Calculated properties

With PBEsol+DMFT at 600 K with a fixed double counting, paramagnetic, we obtain for V4Ni3CuTe8 (Pm) (double counting: fixed, bands: pbesol, kelvin: 600) a paramagnet's gap by DMFT of 0.0 eV, a mass enhancement by DMFT of 2.00, an electronic heat capacity coefficient γ by DMFT, per formula unit of 58.7 mJ/(mol K²), a paramagnet's largest lasting local moment along one axis by DMFT of 1.00 μB and a largest instantaneous local moment along one axis by DMFT of 2.18 μB. With PBEsol+DMFT at 600 K with a fixed double counting, paramagnetic, we obtain for Cr4NbC2N (R-3m) (double counting: fixed, bands: pbesol, kelvin: 600) a paramagnet's gap by DMFT of 0.0 eV, a paramagnet's largest lasting local moment along one axis by DMFT of 2.53 μB and a largest instantaneous local moment along one axis by DMFT of 3.05 μB. Calculations on FeB (Cmcm) (double counting: fixed, bands: r2scan, kelvin: 600) with r2SCAN+DMFT at 600 K with a fixed double counting, paramagnetic yield a paramagnet's gap by DMFT of 0.0 eV, a paramagnet's largest lasting local moment along one axis by DMFT of 0.66 μB and a largest instantaneous local moment along one axis by DMFT of 1.78 μB. Experimentally, FeB (Pnma) has a band gap of 0 eV (a metal, no gap). With PBEsol+DMFT at 1200 K, paramagnetic, we obtain for FeMnF6 (C2/c) (double counting: following, kelvin: 1200) a paramagnet's gap by DMFT of 2.4 eV, a paramagnet's largest lasting local moment along one axis by DMFT of 4.80 μB and a largest instantaneous local moment along one axis by DMFT of 4.83 μB. With PBEsol+DMFT at 600 K with a fixed double counting, paramagnetic, we obtain for Fe2AsP (P2_1/m) (double counting: fixed, kelvin: 600) a paramagnet's gap by DMFT of 0.0 eV, a mass enhancement by DMFT of 1.82, an electronic heat capacity coefficient γ by DMFT, per formula unit of 21.4 mJ/(mol K²), a paramagnet's largest lasting local moment along one axis by DMFT of 0.52 μB and a largest instantaneous local moment along one axis by DMFT of 1.75 μB. With PBEsol+DMFT at 600 K with a fixed double counting, paramagnetic, we obtain for Cr2YSi2 (I4/mmm) (double counting: fixed, bands: pbesol, kelvin: 600) a paramagnet's gap by DMFT of 0.0 eV, a lasting local moment by DMFT of 2.72 μB and an instantaneous local moment by DMFT of 3.21 μB. Calculations on Ta4TiSe2S6 (P6_3/mmc) (double counting: fixed, bands: pbesol, kelvin: 300) with PBEsol+DMFT at 300 K with a fixed double counting, paramagnetic yield a paramagnet's gap by DMFT of 0.0 eV, a mass enhancement by DMFT of 1.93, an electronic heat capacity coefficient γ by DMFT, per formula unit of 21.2 mJ/(mol K²) and a largest instantaneous local moment along one axis by DMFT of 1.56 μB. With PBEsol+DMFT at 600 K with a fixed double counting, paramagnetic, we obtain for NiPd5 (P-6m2) (double counting: fixed, bands: pbesol, kelvin: 600) a paramagnet's gap by DMFT of 0.0 eV, a mass enhancement by DMFT of 1.52, an electronic heat capacity coefficient γ by DMFT, per formula unit of 47.8 mJ/(mol K²), a paramagnet's largest lasting local moment along one axis by DMFT of 0.65 μB and a largest instantaneous local moment along one axis by DMFT of 1.09 μB.